Computed values

Task: estimate the PBE+U result for Eu₂Cu₃P₄ in No. 72.
Answer: E_form -0.65 eV/atom

Q: What does PET-MAD-S 1.6 (machine-learned potential) give for Hg₆STe₅ in No. 115?
A: The E_form is -0.20 eV/atom.

Task: estimate the PBE+D3(BJ) result for SbInSeTe₂ in No. 160.
Answer: E_form -0.25 eV/atom

Q: What does PBE give for tungsten triselenide in No. 221?
A: The E_form is 0.26 eV/atom.

Task: estimate the revPBE result for niobium phosphide in No. 194.
Answer: E_form -0.94 eV/atom

Task: estimate the PBEsol result for Na2TiO3 in Immm.
Answer: E_form -2.38 eV/atom
In the lab, Na2TiO3 (phase not stated) shows a formation enthalpy of -1551.6 kJ/mol (298.15 K).

Task: estimate the PET-OMat-S (machine-learned potential) result for BaMg₂Bi₂ in No. 164.
Answer: E_form -0.58 eV/atom

Task: estimate the PBEsol result for SrBaHf2O6 in Fm-3m.
Answer: E_form -3.49 eV/atom

Q: What does PET-MAD-S 1.6 (machine-learned potential) give for In₄AlGa₃N₇As in No. 6?
A: The E_form is -0.38 eV/atom.

Task: estimate the PBE result for Pd2Ge in Pnma (remark: doubtful: it includes the strain energy of another functional's geometry).
Answer: E_form -0.50 eV/atom

Task: estimate the PBE+U result for NaNiSi2O6 in C222.
Answer: E_form -2.41 eV/atom

Q: What does rev-vdW-DF2 give for TlGaSeTe in No. 8?
A: The E_form is -0.24 eV/atom.

Q: What does r2SCAN+rVV10 give for Ru4GeSi3 in Pm (remark: doubtful: it includes the strain energy of another functional's geometry)?
A: The E_form is -0.48 eV/atom.

Q: What does PET-OMat-S (machine-learned potential) give for half-Heusler ThPtSn?
A: The E_form is -1.07 eV/atom.

Task: estimate the PBEsol result for InB₄Sb₅ in No. 160.
Answer: E_form 0.40 eV/atom

Task: estimate the PBE result for Co₂Pd₂GeSi₃ in No. 6 (remark: doubtful: it includes the strain energy of another functional's geometry).
Answer: E_form -0.46 eV/atom